Zr5Al3 (I4/mcm), (101) surface, 4.8 Å film / HSE / work function Φ 3.70 eV [experiment: Zr5Al3 (phase not stated): work function 3 eV (1550 K, approximate)]
ScIrAl2, slab model of the (001) surface, about 14 Å thick (on the ordered crystal's own axes) / HSE / work function Φ 4.03 eV
Sc3Zr (11-20) surface (P-6m2, No. 187), 4.9 Å film / GGA-PBEsol / work function Φ 3.13 eV
Ta4NbC5 (001) surface (I4/m, No. 87), 4.4 Å film / r²SCAN / work function Φ 3.16 eV